Formula & Symmetry & Theory & Result \\
\hline
Bi1 Mn2 O6 & P3̄1m, trigonal & r2SCAN meta-GGA & largest atomic moment 2.38 μB; magnetisation 0.61 T; size of the spin polarisation at Fermi level 26 %; lead of parallel spins over the best other order 36 meV per magnetic atom \\
ZnCd3S2Te2 on GaSb at +0% strain, cation first & - & GGA-PBEsol & size of the barrier's strain 1.10 % \\
Si(111) with mixed Br/CH₃/H termination (1/3 ML each) under −2% strain & - & VASP (PBE) & grafting energy -0.122 eV per site; electron affinity 4.22 eV \\
Cl4 Cu2 Zn1 & Fd3̄m, cubic & r2SCAN meta-GGA & volume 19.3 Å³ per atom \\